[r²SCAN] amorphous In-Ga-Zn-O (In:Ga:Zn = 3:1:2), In atom (bonded to 6 O; 2.79 Å from the defect) at interstitial H (charge -1; as a hydroxyl; nearest metals Ga at 2.3 Å, In at 2.6 Å, In at 2.8 Å, In at 2.8 Å and Ga at 3.0 Å) (remark: such values missed their lab check, which had only other elements; a learned potential made the glass; it may ionize in a larger cell; metals trap two of the electrons, and in HSE06 such forms are almost never as stable as charge +1): quadrupole coupling C_Q of ¹¹⁵In = -97 MHz, field-gradient asymmetry η = 0.51